Computed values

[r2SCAN+rVV10] Pb(AsF6)F (P-1): elastic stiffness C11 = 89.8 GPa, elastic stiffness C12 = 23.7 GPa, elastic stiffness C13 = 17.0 GPa, elastic stiffness C22 = 84.0 GPa, elastic stiffness C23 = 32.3 GPa, elastic stiffness C33 = 60.8 GPa